formula & case & method & remark & result \\
\hline
amorphous gallium-zinc oxide (5:1 Ga:Zn) & O atom (bonded to 1 Ga and 3 Zn; 2.92 Å from the defect) at an O vacancy holding one H (charge -1; as H on metal; the missing O was bonded to 2 Ga and 2 Zn; nearest metals Zn at 1.6 Å, Ga at 1.8 Å, Ga at 2.1 Å, Zn at 2.2 Å and Ga at 3.2 Å) & r2SCAN & not checked against measurements; a learned potential made the glass; metals trap two of the electrons; without the cell's charged background, about 0.2 eV higher per unit of positive charge; with the core hole its sign may differ & initial-state ΔBE(O 1s) vs. the O mean in the defect-free film -0.36 eV; change in the atom's initial-state O 1s binding energy on introducing the defect 0.09 eV \\
amorphous Ga-Zn oxide (Ga:Zn = 1:5) & O atom (bonded to 1 Ga and 3 Zn; 3.47 Å from the defect) at interstitial H (charge +1; as a hydroxyl; nearest metals Zn at 2.4 Å, Zn at 2.4 Å, Zn at 2.5 Å, Zn at 2.6 Å and Zn at 2.8 Å) & r2SCAN & not checked against measurements; a learned potential made the glass; includes a lasting rearrangement of the glass; without the cell's charged background, about 0.2 eV higher per unit of positive charge; with the core hole its sign may differ & initial-state ΔBE(O 1s) vs. the O mean in the defect-free film 0.33 eV; change in the atom's initial-state O 1s binding energy on introducing the defect -0.07 eV \\
amorphous indium-gallium oxide (3:1 In:Ga) & O atom (bonded to 1 In and 2 Ga; 3.98 Å from the defect) at an O vacancy holding two H (charge 0; as two H on metals; the missing O was bonded to 3 In and 1 Ga; nearest metals In at 2.1 Å, Ga at 2.2 Å, In at 2.3 Å, In at 2.4 Å and In at 3.3 Å) & r2SCAN & not checked against measurements; a learned potential made the glass; with the core hole its sign may differ & initial-state ΔBE(O 1s) vs. the O mean in the defect-free film -0.21 eV; change in the atom's initial-state O 1s binding energy on introducing the defect -0.06 eV \\
amorphous Ga2O3 (a-Ga2O3) & O atom (neighbours Ga at 1.83 Å (which has 4 O), Ga at 1.85 Å (4 O), Ga at 1.85 Å (4 O)), defect-free, quenched sample 8 & r2SCAN & not checked against measurements; a learned potential made the glass & initial-state ΔBE(O 1s) vs. the O mean in the defect-free film 0.47 eV \\
amorphous InGaZnO4 of low density (5.24 g/cm³) & O atom (bonded to 2 In and 1 Ga; 1.76 Å from the defect) at interstitial H (charge +1; as a hydroxyl; nearest metals Zn at 2.4 Å, Zn at 2.4 Å, Zn at 2.7 Å, In at 2.8 Å and Ga at 2.9 Å) & r2SCAN & not checked against measurements; a learned potential made the glass; includes a lasting rearrangement of the glass; without the cell's charged background, about 0.2 eV higher per unit of positive charge; with the core hole its sign may differ & initial-state ΔBE(O 1s) vs. the O mean in the defect-free film -0.31 eV; change in the atom's initial-state O 1s binding energy on introducing the defect 0.32 eV \\
amorphous In-Ga oxide (In:Ga = 1:2) & O atom (bonded to 1 In and 2 Ga; 2.66 Å from the defect) at an O vacancy (charge +2; the missing O was bonded to 3 Ga; nearest metals Ga at 2.1 Å, Ga at 2.4 Å, Ga at 2.5 Å, In at 3.2 Å and Ga at 3.3 Å) & r2SCAN & not checked against measurements; a learned potential made the glass; without the cell's charged background, about 0.2 eV higher per unit of positive charge; with the core hole its sign may differ & initial-state ΔBE(O 1s) vs. the O mean in the defect-free film 0.10 eV; change in the atom's initial-state O 1s binding energy on introducing the defect -0.10 eV \\
amorphous InGaZnO_x (In/Ga/Zn molar ratio 2/1/1) & O atom (bonded to 2 Ga and 1 Zn; 3.53 Å from the defect) at an O vacancy (charge +2; the missing O was bonded to 3 In and 1 Zn; nearest metals In at 2.2 Å, In at 2.4 Å, In at 2.4 Å, Zn at 2.9 Å and Ga at 3.5 Å) & r2SCAN & not checked against measurements; a learned potential made the glass; includes a lasting rearrangement of the glass; without the cell's charged background, about 0.2 eV higher per unit of positive charge; with the core hole its sign may differ & initial-state ΔBE(O 1s) vs. the O mean in the defect-free film -0.31 eV; change in the atom's initial-state O 1s binding energy on introducing the defect -0.05 eV \\
amorphous indium-gallium oxide (1:5 In:Ga) & O atom (bonded to 1 In and 3 Ga; to 1 In and 2 Ga without the defect; 2.50 Å from the defect) at an O vacancy holding one H (charge -1; as H on metal; the missing O was bonded to 3 Ga; nearest metals Ga at 1.9 Å, Ga at 2.1 Å, Ga at 2.2 Å, Ga at 3.2 Å and Ga at 3.3 Å) & r2SCAN & not checked against measurements; a learned potential made the glass; metals trap two of the electrons, and in HSE06 such forms are almost never as stable as charge +1; without the cell's charged background, about 0.2 eV higher per unit of positive charge; with the core hole its sign may differ & initial-state ΔBE(O 1s) vs. the O mean in the defect-free film -0.70 eV; change in the atom's initial-state O 1s binding energy on introducing the defect -0.11 eV \\